Computed values

amorphous In-Ga-Zn-O (In:Ga:Zn = 1:3:2), H on metal at an O vacancy holding one H (charge -1; with two electrons trapped on metals) | HSE06 on r²SCAN geometries (remark: such values missed their lab check, which had only other elements; a learned potential made the glass; some sites may ionize in a larger cell; some sites aren't minima in HSE06; some sites include a lasting rearrangement of the glass; most sites are probably less stable than at charge +1) | ²H NQCC magnitude abs(C_Q), averaged over the 3 sites where it is bonded to 1 In and 1 Ga: 0.064 MHz | ²H NQCC magnitude abs(C_Q), averaged over the 3 sites where it is bonded to 1 In and 1 Zn: 0.050 MHz